According to LDA (VWN), WMoTe4 (P-6m2, hexagonal) has a conduction-band effective mass of 0.47 m_0.

According to AM05, InAlPAs (R3m, rhombohedral) (-1.5% equibiaxial strain in (0001)) (remark: doubtful) has a conduction-band effective mass of 0.08 m_0.

According to DFT-PBE, CsAu3O2 (P-3m1, trigonal) (-1.5% equibiaxial strain in (10-10)) (remark: doubtful) has a conduction-band effective mass of 1.78 m_0.

At the DFT-PBEsol level, silica (SiO2) (P213, cubic) (uniaxially strained by +1.2% along [110]) shows a conduction-band effective mass of 0.56 m_0. In experiments on SiO2 (amorphous), the electron mass is 0.5 m_e (film, tunnelling effective mass, thermally grown thin oxide, Fowler-Nordheim tunnelling).

At the DFT-r2SCAN level, K2TaVO6 (P4/mmm, tetragonal) (remark: doubtful: the gap is so narrow that the bands may be inverted) shows a conduction-band effective mass of 0.37 m_0.

At the SCAN level, In4AlP4As (Imm2, orthorhombic) shows a conduction-band effective mass of 0.09 m_0.

At the DFT-PBEsol level, Pb2HfSnO6 (P4/mmm, tetragonal) shows a conduction-band effective mass of 0.28 m_0.

At the SCAN level, alpha-LiFeO2-type lithium indium oxide shows a conduction-band effective mass of 0.30 m_0.

At the DFT-PBEsol level, CaPbHfTiO6 (Pm, monoclinic) (pressure: 12 GPa) (remark: doubtful: the cells may differ in a second way, such as a distortion that only some of them made, so their differences needn't come from the stated change) shows a conduction-band effective mass of 0.69 m_0.

According to PBE+D3(BJ), WMoSe4 (P-6m2, hexagonal) has a conduction-band effective mass of 0.49 m_0.

At the DFT-PBE level, KScSn2O6 (Amm2) shows a conduction-band effective mass of 0.22 m_0.

According to rev-vdW-DF2, GeYSb3Te7 (P3m1, trigonal) has a conduction-band effective mass of 0.21 m_0.

According to DFT-r2SCAN, Ag2MgHgAs2S6 (P1) (+1.5% uniaxial strain along [100]) has a conduction-band effective mass of 0.52 m_0.

According to WC, InYN2 (R3m, rhombohedral) has a conduction-band effective mass of 0.14 m_0.

At the DFT-PBEsol level, Th2CeO6 (Immm, orthorhombic) (uniaxially strained by -0.8% along [001]) (remark: doubtful) shows a conduction-band effective mass of 8.22 m_0.

According to DFT-PBE, BaPbHf2O6 (I4mm) (remark: doubtful) has a conduction-band effective mass of 0.40 m_0.